{"formula": "t-PbZr0.5Ti0.5O3(001) (space group P4mm) between Ni-terminated NiAl(001) electrodes in short circuit", "case": "17 cation planes thick, ending in PbO, ordered alloy, CsCl-type NiAl strained to fit the film, abrupt single-domain model, at the interface that the polarization points away from", "xc": "r2SCAN+rVV10", "remark": "not checked against measurements", "area-normalised count of contacts from film oxygen to electrode nickel [per nm²]": 6.3, "d_min(O_film–Ni_electrode) [Å]": 1.78, "average O(film)–Ni(electrode) contact distance [Å]": 1.81, "area-normalised count of contacts from film lead to electrode nickel [per nm²]": 6.3, "d_min(Pb_film–Ni_electrode) [Å]": 2.54, "average Pb(film)–Ni(electrode) contact distance [Å]": 2.54}